DFT results

formula	space group	method	remark	heat of formation [eV per atom]
tetragonal BaFe$_{2}$SnO$_{6}$	P4/mmm, tetragonal	rSCAN	doubtful: it includes the strain energy of another functional's geometry	-1.72
hexagonal HfTe	P-6m2, hexagonal	HSE06	-	-0.83
trigonal Cd$_{6}$Hg$_{2}$Se$_{5}$Te$_{3}$	P3m1, trigonal	GAM	-	-0.36
hexagonal FeMg$_{6}$Ge$_{2}$	P-62m, hexagonal	optPBE-vdW	-	-0.04
rhombohedral Cd$_{7}$MgSeTe$_{7}$	R3m, rhombohedral	GGA-PBEsol	-	-0.45
tetragonal Hf$_{2}$NbGa$_{2}$	P4/mbm, tetragonal	optB88-vdW	doubtful: it includes the strain energy of another functional's geometry	-0.41
monoclinic Ba$_{5}$MgTe$_{5}$S	Cm, monoclinic	SCAN	doubtful: it includes the strain energy of another functional's geometry	-1.84
tetragonal Zr$_{6}$MnNi	I4/mmm, tetragonal	optPBE-vdW	doubtful: it includes the strain energy of another functional's geometry	-0.12
monoclinic CoNiSi$_{2}$	P2$_{1}$/m, monoclinic	r2SCAN+rVV10	doubtful: it includes the strain energy of another functional's geometry	-0.40
tetragonal Sr$_{2}$Pd$_{4}$As$_{3}$Sb	P-4m2, tetragonal	PET-OMat-S (machine-learned potential)	-	-0.75
InTlH6	Fm-3m	LDA	doubtful: it includes the strain energy of another functional's geometry	0.32
orthorhombic CaMn$_{2}$O$_{3}$	Cmmm, orthorhombic	LDA	doubtful: it includes the strain energy of another functional's geometry	-2.07
Li4SrAs2	R-3m	PET-MAD-S 1.6 (machine-learned potential)	-	-1.01
orthorhombic BaAg$_{2}$SiSe$_{2}$Te$_{2}$	Fmm2, orthorhombic	r²SCAN	-	-0.77
trigonal BaTiTe$_{3}$	P3m1, trigonal	r²SCAN	-	-1.01
hexagonal W$_{2}$Fe$_{3}$Sb	P6$_{3}$/mmc, hexagonal	r²SCAN	doubtful	0.25
Hf4TiV	Amm2	r2SCAN+rVV10	doubtful: it includes the strain energy of another functional's geometry	0.08
rhombohedral LiYTi$_{2}$O$_{6}$	R3, rhombohedral	SevenNet-l3i5 (machine-learned potential)	-	-3.03
Zr5C4O	Immm	SevenNet-0 (machine-learned potential)	-	-1.26
rhombohedral ZrSe$_{2}$	R-3m, rhombohedral	rev-vdW-DF2	-	-1.35
hexagonal Co$_{7}$Ge$_{3}$Si	P-6m2, hexagonal	GGA-PBEsol	-	-0.24
hexagonal BaCo$_{2}$Ge	P6$_{3}$/mmc, hexagonal	HSE06	-	-0.28
orthorhombic InGa$_{3}$PSb$_{3}$	Pmm2, orthorhombic	GGA-PBEsol	-	-0.12
BaSnCu2P2	P-3m1	GGA-PBEsol	-	-0.40
monoclinic MnV$_{2}$S$_{6}$	C2/m, monoclinic	RPA@PBEsol	doubtful: it includes the strain energy of another functional's geometry	-0.90
orthorhombic Ag$_{2}$InSbSe$_{4}$	Ama2, orthorhombic	GGA-PBEsol	-	-0.17
Ti4AlSnC2	P-6m2	r²SCAN	-	-0.82
monoclinic CCl$_{3}$F$_{3}$Si	C2/m, monoclinic	LDA	doubtful: it includes the strain energy of another functional's geometry	-1.55
rhombohedral Ba$_{2}$BiCl	R-3m, rhombohedral	r²SCAN	-	-1.81
tetragonal SrAg$_{2}$F$_{8}$	I422, tetragonal	GGA-PBEsol	-	-1.86
tetragonal Sc$_{5}$RhPt$_{4}$	P4/mmm, tetragonal	LDA	doubtful: it includes the strain energy of another functional's geometry	-1.16
cubic Cu$_{7}$Al	Fm-3m, cubic	r2SCAN+SOC	-	-0.09